Calculations on the gas-phase dissociative ionization e⁻ + SiO2 → SiO + O⁺ + 2 e⁻ with PBE0-D3(BJ)//ωB97X-D3(BJ) (remark: not checked against measurements) yield a 0 K thermochemical limit for the reaction of 18.12 eV.